Calculated properties

HSE06+D3 run on cubic hafnium disulfide (Pa-3) finished: density = 6.643 g cm⁻³, average nearest-neighbour interatomic distance = 2.550 angstrom, length of lattice vector a = 6.237 angstrom, minimum pair distance r_min around Hf sites = 2.550 angstrom; vs measured: HfS2 (P-3m1): density 6.03 g/cm³
GGA-PBEsol run on orthorhombic Co2 Fe3 Ni1 Pt6 (Amm2), under 1.5 GPa finished: total magnetic moment per atom = 1.3 μB per atom
MACE-MPA-0 (machine-learned potential) run on rhombohedral Na1 Nb1 O6 Sc2 (R3) finished: bulk modulus B = 115 GPa
r²SCAN run on rhombohedral B2 Bi5 Ga2 In1 (R3m), +3.6% biaxial strain parallel to (0001) (remark: doubtful) finished: elastic strain energy = 19.32 meV atom⁻¹
r2SCAN-L run on tetragonal Cr1 Mn1 Pt6 (P4/mmm), -1% biaxial strain parallel to (110) finished: average DOS within approximately ±0.2 eV of the Fermi level = 1.091 states/eV per atom, near-EF spin polarization = 41.68 %, highest spin magnetic moment among all atomic sites = 3.916 μB
GGA-PBEsol run on dolomite CaMgC2O6 (R-3), +1.6% uniaxial strain along [11-20], other dimensions held (remark: doubtful: two programs disagree under PBEsol) finished: hole effective mass (harmonic mean over directions) = 4.108 m₀
vdW-DF-cx run on Al2TeSe (Ima2) (remark: doubtful: it includes the strain energy of another functional's geometry) finished: enthalpy of formation = -0.4 eV per atom
CAM-B3LYP run on SiGeS4 (P1) (remark: doubtful: it includes the strain energy of another functional's geometry) finished: energy difference ΔE with respect to the I-4 ordered configuration = 2.093 meV atom⁻¹
r²SCAN run on RuPtP (F-43m) finished: enthalpy of formation = -0.5 eV per atom
GGA-PBEsol run on Pb4SSe2Te (Imma), Imma order with 62% unlike pairs finished: Voigt–Reuss–Hill shear modulus = 28.77 GPa, Young's modulus (Voigt–Reuss–Hill average) = 72.83 GPa, largest normal-mode wavenumber at the simulation cell's Brillouin-zone center = 163.3 1/cm, energy difference ΔE with respect to the P2/m ordered configuration = 16.18 meV atom⁻¹, Hill-averaged Poisson ratio = 0.266, longitudinal wave speed cL in a polycrystal = 3.321 km/s
r2SCAN+rVV10 run on rhombohedral Cu3 Ir1 Y2 (R-3m), with the lattice vectors of Y2IrNi3 finished: average DOS within approximately ±0.2 eV of the Fermi level = 0.574 states/eV per atom
LDA run on orthorhombic Co6 Fe1 Mn1 (Cmmm) finished: total magnetic moment per atom = 0.0 μB per atom
PBEsol+D3(BJ) run on hexagonal Al2 C1 In1 (P63/mmc), under 6 GPa finished: V/N = 14 Å^3/atom
HSE06 run on chalcopyrite zinc silicon arsenide, uniaxially strained by +1.2% along [001] (remark: doubtful) finished: average electron effective mass = 0.30 m₀
GGA-PBEsol run on monoclinic As4 Ba1 Ca1 Mn4 (Pm), -1% biaxial strain parallel to (001) finished: calculated energy band gap = 0.0 eV
SevenNet-0 (machine-learned potential) run on tetragonal ordered Hf0.5Ti0.5O2 (P4/nmm) finished: V/N = 10 Å^3/atom
LDA run on orthorhombic Hf1 Ni3 (Pmmn) finished: average DOS within approximately ±0.2 eV of the Fermi level = 0.461 states/eV per atom
GGA-PBEsol run on HfZrS2Te2, sheet, +1% uniaxial strain in its plane, at right angles to a shortest lattice vector finished: elastic strain energy = 0.706 meV atom⁻¹, uniaxial membrane stress (negative in compression) = 0.624 N/m
PET-OMAD-S (machine-learned potential) run on triclinic Al4 N1 P2 Sb1 (P1) finished: enthalpy of formation = -0.4 eV per atom
r²SCAN run on tetragonal Co4 Fe1 In5 (P4/mmm) finished: total magnetic moment per atom = 0.6 μB per atom
PET-OMat-S (machine-learned potential) run on tetragonal Fe7 Ni3 Pd1 Pt3 (P4mm), with the lattice vectors of Fe7Co3PdNi3 finished: bulk modulus B = 298 GPa
TASK run on rhombohedral As3 B5 P1 Sb1 (R3m), +1% biaxial strain parallel to (0001) finished: average electron effective mass = 0.31 m₀
rev-vdW-DF2 run on Si2S3Se (P-1), P-1 order with 0% unlike pairs finished: energy difference ΔE with respect to the Cm ordered configuration = -2.007 meV atom⁻¹
TM run on tetragonal Cd1 Ge1 In2 P4 (I-42m) finished: average electron effective mass = 0.08 m₀